DFT results

r2SCAN with HSE06's shift run on a-GeAsSbTe (atomic ratio Ge:As:Sb:Te = 18:16:5:61) (remark: a learned potential made the glass; this method failed a lab check: Tauc gap, between like materials) finished: calculated Tauc gap = 0.621 eV
r²SCAN run on amorphous NiZr alloy (atomic ratio Ni:Zr = 85:15) (remark: a learned potential made the glass) finished: density = 8.684 g/cm³, mean coordination = 12.2, mean bond length = 2.571 Å, formation energy = -0.149 eV/atom